Simulation summary

When the non-close-packed step running along [112̄] on the (111) surface of nickel silicide (NiSi₂) (fluorite structure, unreconstructed, terrace ending in a whole Si-Ni-Si layer, one layer high, from the vicinal (132) surface with terraces 7.6 Å wide, second lowest-energy edge termination in PBEsol at midway chemical potentials, whose least coordinated atom is Si with 5 neighbours, with 1 more Si atom per period than the crystal and its terraces would have, for the Ni atom with 6 neighbours within 2.80 Å) is calculated with DFT-PBEsol, the z − z_bulk (z along the outward normal of the vicinal surface) is -0.14 Å, the average change from bulk in the lengths of bonds to neighboring atoms is -1.2 % and the centroid of the occupied d-projected DOS with respect to EF is -2.84 eV.
When one Ni atom on free-standing monolayer 1H-MoS2 with Nb in place of one Mo is calculated with HSE06+rVV10 on r2SCAN+rVV10 geometries (remark: the same calculation in r2SCAN+rVV10 missed its lab check), the depth of the deepest binding site below the free-atom energy (positive if bound) is 3.59 eV and the ΔE at the most stable site, relative to an adatom on the defect-free sheet is -1.28 eV.
We ran r2SCAN+rVV10 on MoCl5 adsorbed on a full inhibitor layer of CF3C2H4SH (bound by CF3C2H4SH + OH* → C3H4SF3* + H2O; 2.7 per nm²) on amorphous Al₂O₃ with 7.2 OH/nm² (1.11 nm² cell) (remark: not checked against measurements; one patch of a glass that a learned potential made; the slab has a lower form) and found that its adsorption energy of the intact molecule, negative when bound is -1.85 eV.
When a free-standing (112) film of 8 cation layers cut from tetragonal (P42/nmc) ZrO2 (indexed on a 3.6 × 3.6 × 5.2 Å cell, with 1 × (O replaced by 2 F) on each face per 37 Å² cell) is calculated with one-shot HSE06 on r2SCAN+rVV10 orbitals and geometries (remark: not checked against measurements; it may have no barrier to the lower form; only metastable; the k-mesh can miss a band edge), the two-surface average ionization energy (IE) is 9.18 eV, the electron affinity averaged over both surfaces is 3.50 eV and the calculated bandgap energy (counting any surface states) is 5.68 eV.
We ran rev-vdW-DF2 on r2SCAN+rVV10 geometries on one He atom on free-standing graphene with a six-atom hole (one ring) whose 6 rim atoms each carry one H (remark: r2SCAN+rVV10 missed its lab check on the few such cases measured; partly strain, at r2SCAN+rVV10's lattice constant) and found that its relative energy of the membrane-crossing TS (free gas + sheet = 0) is 0.46 eV and its penetration barrier relative to the physisorption minimum is 0.48 eV.
When missing oxygen atom in amorphous In-Ga-Zn oxide with In, Ga and Zn in the atomic ratio 2:1:3 (162-atom sample no. 1) is calculated with HISS (remark: a learned potential made the glass; not checked against measurements), the energy of the conduction band minimum relative to the (+2/0) transition level, between each charge state's most favourable site is -0.45 eV.
When gaseous GaMe2Et (name: ethyldimethylgallium) is calculated with binary-encounter-Bethe (BEB) theory on Hartree-Fock orbitals with an ωB97M-V threshold (remark: not checked against measurements), the total electron ionization cross section at 70 eV is 14.8 Å², the total electron ionization cross section at 100 eV is 14.4 Å², the total electron ionization cross section at 200 eV is 11.5 Å², the total electron ionization cross section at 500 eV is 6.85 Å² and the total electron ionization cross section at 1000 eV is 4.23 Å².
We ran PBEsol (partly with r2SCAN force constants) + T-matrix and Boltzmann transport on Li on Ga's site in β-Ga2O3 (C2/m) (tetrahedral Ga site, charge -2, no free-carrier scattering, 1e20 defects/cm³) (remark: the same calculation in r2SCAN missed its lab check on dopants that give free carriers; the defect's scattering is probably a little low; the change in the bonds probably reaches beyond the atoms calculated) and found that its average phonon-defect scattering rate at 1.5 THz due to force-constant changes only is 2.1 ns⁻¹, its average phonon-defect scattering rate at 2 THz due to force-constant changes only is 9.6 ns⁻¹, its average phonon-defect scattering rate at 3 THz due to force-constant changes only is 42 ns⁻¹, its average phonon-defect scattering rate at 4 THz due to force-constant changes only is 79 ns⁻¹ and its average phonon-defect scattering rate at 6 THz due to force-constant changes only is 86 ns⁻¹.
We ran r2SCAN+rVV10 on the coincidence interface of tetragonal MoSi2(110) with Si-terminated 3C-SiC(111) (matched at 4:9 surface cells, rotated by 0.1°, SiC strained by -2% and -2.3%) (remark: not checked against measurements; an idealized interface) and found that its work of separation for cleavage within the MoSi₂, with its interfacial layer left attached is 4.60 J m-2.
When a Zn atom (neighbours O at 1.89, 1.99, 2.02 and 2.06 Å; nearest metal Zn at 2.90 Å) in a-InGaZnO (In:Ga:Zn = 3:1:2) (defect-free, quenched sample 1) is calculated with HSE06 ΔSCF on r2SCAN geometries (remark: not checked against measurements; a learned potential made the glass), the ΔBE(Zn 2p) relative to the Zn mean in the defect-free film is 0.20 eV.
When a nitrogen vacancy defect in sinoite (Si₂N₂O) (net spin 0 μB at charge -1 and 1 μB at charge -2) is calculated with HISS + one-dimensional multiphonon theory with HSE06 coupling (remark: such values missed their lab check badly, and real capture can be far faster), the direct nonradiative multiphonon electron capture cross section at T = 300 K, initial charge state -1 is 1.5e-18 cm².
We ran r2SCAN on HSE06 geometries on the fluorine–fluorine complex (Fᵢ–F_O) in monoclinic HfO₂ (P2₁/c) (charge +1, spin 1/2, on the O site with 3 Hf at a mean 2.08 Å, about C1 symmetry) (remark: a lower, rearranged state exists) and found that its summed spin population Σρ(F) is 0.08 electrons, its summed spin population Σρ(Hf) is -0.02 electrons and its summed spin population Σρ(O) is 0.94 electrons.
We ran B2GP-PLYP-D3(BJ)//ωB97X-D3(BJ) on the gas-phase dissociation MeSO3H → SO2(OH) + CH3 (parent molecule: methanesulfonic acid) (remark: not checked against measurements) and found that its dissociation energy at 0 K is 3.20 eV.
When one Cd atom on defect-free freestanding single-layer 1T-ZrS₂ is calculated with RPBE on r2SCAN+rVV10 geometries (remark: the same calculation in r2SCAN+rVV10 missed its lab check; may not be converged), the depth of the deepest binding site below the free-atom energy (positive if bound) is -0.22 eV and the energy at the top of the pass-through barrier, relative to the atom far from the sheet is 4.20 eV.
We ran transition-state theory on optB88-vdW//r2SCAN+rVV10 on the reaction [C4H9O3P]H* + RuO4 → [C4H9O3P]ORuO2(OH)* at a full inhibitor layer of butylphosphonic acid (bound by BuPO3H2 → PC4H10O3* + ½ H2; 5.6 per nm²) on pristine (100) surface of TiN (1.78 nm² cell, gas at 10 Pa) (remark: not checked against measurements; an unconfirmed saddle; its electronic state is in doubt; with estimated vibrations) and found that its base-10 logarithm of the reverse rate coefficient in s⁻¹ at 250 °C is -5.8 and its log10 of the fraction of impinging molecules that react at 250 °C is -10.8.
We ran DD-r2SCAN on interstitial boron in quartz (SiO₂) (P3₂21) (in its lowest form at each charge) (remark: not checked against measurements) and found that its minimum eigenvalue of the elastic dipole tensor P(q = +1), electron chemical potential at the VBM (positive for a defect that expands the host) is -11.3 eV, its second-largest principal value of the elastic dipole tensor Pij at q = +1 with the Fermi level at the valence band edge (positive sign for expansion) is 3.4 eV and its maximum principal elastic dipole, charge +1, EF − E_VBM = 0 (positive for expansion) is 22.8 eV.
When zinc interstitial in methylated silica glass (SiCOH) with two methyls per three silicon atoms (mean over cells' lowest sites) is calculated with r2SCAN+rVV10 on r2SCAN geometries (remark: not checked against measurements; the glass is a bond-switching model), the (1+/2+) level relative to the valence band maximum is 2.09 eV and the (0/1+) level relative to the valence band maximum is 2.12 eV.
When a vacancy of In in bixbyite In2O3 (Ia-3) (in its lowest form at each charge) is calculated with hybrid DFT (HSE06) (remark: not checked against measurements), the change in defect formation energy at -1.5% volumetric strain under hydrostatic deformation, charge state -3, Fermi level at the VBM is 154 meV, the change in defect formation energy at +1.5% volumetric strain under hydrostatic deformation, charge state -3, Fermi level at the VBM is -169 meV, the formation energy shift for q = -3 at EF = EV under -2% in-plane biaxial strain on (001), energetically preferred orientation is 40 meV, the formation energy shift for q = -3 at EF = EV under +2% in-plane biaxial strain on (001), energetically preferred orientation is -381 meV, the formation enthalpy change of the defect in charge state -3 with uniaxial loading along [110] to -1% strain, preferred orientation, Fermi energy at the valence-band edge is -13 meV and the formation enthalpy change of the defect in charge state -3 with uniaxial loading along [110] to +1% strain, preferred orientation, Fermi energy at the valence-band edge is -80 meV.
We ran rev-vdW-DF2 on tetragonal Ni₃P (remark: not checked against measurements) and found that its ΔHf(298 K) from Ni(s) and P(s, black), harmonic approximation is -0.440 eV per atom.
When interstitial tantalum in diamond cubic Si (Fd3̄m) (charge 0, spin 1/2, about C3v symmetry, nucleus: Ta with 10 Si at 2.45 to 2.81 Å, part of the defect and with the most spin) is calculated with PBEsol on HSE06 geometries (remark: transition-metal guests' couplings missed their lab check; sensitive to the k-mesh; rough, as it's sensitive to the k-mesh; the orbital term is left out, and may be large; the isotropic part lacks core polarization), the ¹⁸¹Ta anisotropic hyperfine parameter b (A∥ = a + 2b) is 11.9 MHz.
We ran ωB97M-V//r2SCAN+rVV10 on the reaction Ru(tmm)(CO)3 → Ru(tmm)(CO)2* + CO (Ru(tmm)(CO)3 = tricarbonyl(trimethylenemethane)ruthenium) at a full inhibitor layer of methanesulfonic acid (bound by MeSO3H + NH2* → CH3SO3* + NH3; 3.4 per nm²), less one molecule per cell, on a-Si₃N₄ with 4.3 NH₂/nm² and 4.3 NH/nm² (1.16 nm² cell) (remark: not checked against measurements; its edge-sharing tetrahedra may be unusually reactive; one patch of a glass that a learned potential made; the slab has a lower form) and found that its reaction energy to the adsorbed products, relative to the separated reactants is 0.20 eV and its reaction energy from the separated reactants to the separated products is 0.39 eV.
We ran r2SCAN-D4//ωB97X-D3(BJ) on the gas-phase dissociative ionization e⁻ + tBu-amd → CH3C(N)NC(CH3)3⁺ (rearranged) + tBu + 2 e⁻ (parent molecule: the neutral radical of the N,N'-di-tert-butylacetamidinato ligand) (remark: not checked against measurements) and found that its 0 K thermochemical limit for the reaction is 8.33 eV.
When the Si-O bond-breaking step in wet etching of Ga silicate by aqueous OH⁻ (cluster model Si(OH)₃-OGa(OH)₂(H₂O)) (3 further explicit waters, etchant at 1 mol/L, associative path) is calculated with ωB97M-V/SMD//B3LYP-D4 (remark: this method missed its lab check; includes the metal's uptake of water; the metal may hold too few waters; forms with a further bridge, which can be much lower, were left out), the ΔE_elec of the reactant complex vs. separated reactants is -161.8 kJ/mol, the electronic energy of TS1 (Si–O bond formation and 2 H transfers) relative to the separated reactants is -50.5 kJ/mol, the ΔE_elec of the intermediate (adduct) vs. separated reactants is -114.2 kJ/mol, the ΔE_elec of the Si–O bond-breaking transition state TS2 vs. separated reactants is -102.3 kJ/mol and the Eel(product complex) − Eel(separated reactants) is -140.7 kJ/mol.
When the gas-phase dissociative electron attachment e⁻ + IrF(CO) → Ir(CO)⁻ + F is calculated with PBE0-D3(BJ)//ωB97X-D3(BJ) (remark: not checked against measurements; includes a large, rough spin-orbit shift), the 0 K thermochemical limit for the reaction is 3.00 eV.